formula, symmetry, system, method, remark, result
In2AlAs3 (10-10) surface, #186, 10.9 Å film, DFT-LDA, -, electron affinity 4.44 eV
MgGaNO, Pca21, -, DFT (PBEsol), -, calculated Eg (direct) 2.080 eV
VPd2Ag, P4/mmm, "(110) surface, 5.9 Å film", HSE06 hybrid DFT, doubtful: it includes the strain energy of another functional's geometry, surface energy per unit area 1.48 J m⁻²
ordered Cd0.25Hg0.75S0.5Te0.25Se0.25, #38, -, TM, -, atomic volume 28.7 Å³/atom
BaFe2Al9, #191, "point defect Mn_Fe, 1 in 4", MACE-MPA-0 (machine-learned potential), -, energy of substitution 0.49 eV
α-divanadium pentoxide, #59, "point defect Bi_V, 1 in 8", DFT (PBEsol), -, energy of substitution 6.74 eV
Ru3CuAl4, #123, -, rMS-RPBEl, doubtful: it includes the strain energy of another functional's geometry, E_form -0.65 eV per atom
PuZnGa, #74, -, DFT (PBEsol), -, net magnetization 1.77 μ_B/atom
AgCu4 (101) surface, #129, 10.7 Å film, r2SCAN meta-GGA, doubtful: this method may have relaxed the cell to another structure than the given one, surface energy per unit area 1.56 J m⁻²
ordered InTe0.5Se0.5, #186, "2D slab, 1 layer", r²SCAN+D3(BJ), -, cleaving energy 0.25 J m⁻²
TiRh2Sn, #139, "neutral point defect Sn_Ti, 32-atom cell, from the pure elements", PET-MAD-S 1.6 (machine-learned potential), -, E_f 2.08 eV
Cr5BSi3, #193, "point defect Ti_Cr (8-fold site), 1 in 20", SevenNet-0 (machine-learned potential), -, energy of substitution -0.86 eV
ordered Cd0.8Hg0.2S0.4Te0.2Se0.4, #8, -, HSE06 hybrid DFT, -, calculated E_gap 0.98 eV
TaCoTe2, #14, "2D slab, 2 layers", DFT-LDA, -, electronic density of states near the Fermi level (within about 0.2 eV) 0.626 states/eV per atom
Hf2TaS4Te2, P3m1, "Se substituting for Te (next to 3 Ta), 1 in 8", rVV10, -, energy of substitution -0.67 eV
Mn4Fe3NiGe4, #44, -, HSE06 hybrid DFT, doubtful: it includes the strain energy of another functional's geometry, E_form 0.12 eV per atom
Sc5Ru4Pt, #123, -, PET-OMat-S (machine-learned potential), -, second-order elastic constant C44 41.30 GPa; Poisson's ratio (Voigt–Reuss–Hill average) 0.343; polycrystalline P-wave velocity 4.983 km s⁻¹; transverse sound velocity vt of the polycrystalline aggregate 2.436 km s⁻¹; θD from elastic constants 318.2 K
ordered Rb0.2K0.8F, -, "film, in (110) orientation,, about 11 Å thick ({321} on the underlying cubic axes), with Na for the outermost K", HSE06 hybrid DFT, -, ionization potential 7.24 eV
KNa2Cu3P2, #166, "point defect Mg_Na, 1 in 8", DFT (PBEsol), -, energy of substitution 0.54 eV
LaTi2Rh2, #139, "point defect Lu_La, 1 in 5", vdW-DF2, -, electronic density of states near the Fermi level (within about 0.4 eV) 0.926 states/eV per atom
CdHg3Mg2O6, P1, -, MACE-MPA-0 (machine-learned potential), -, transverse sound velocity vt of the polycrystalline aggregate 1.758 km s⁻¹; θD from elastic constants 235.2 K
Pb2HfRuO6 (100) surface, #87, 5.6 Å film, HSE06 hybrid DFT, "doubtful: the run may have ended in a false, metastable or unconverged electronic or spin state", calculated E_gap 1.99 eV
Y3PdNiCuAl3, P3, -, HSE06 hybrid DFT, -, electronic density of states near the Fermi level (within about 0.4 eV) 0.560 states/eV per atom
Ga6SbAs5 (10-10) surface, #157, 12.1 Å film, DFT (PBEsol), -, calculated E_gap 0.98 eV